Simulation summary

According to r2SCAN, interstitial zinc (Zn_i) diffusion in AlV2C in P6_3/mmc has a magnetic moment of the zinc atom in the minimum-energy configuration of 0 μ_B, a defect relaxation volume in the ground state of 13.4 Å3, a d_min(Zn-Al) in the lowest-energy configuration of 2.19 Å and a d_min(Zn-V) in the lowest-energy configuration of 2.69 Å.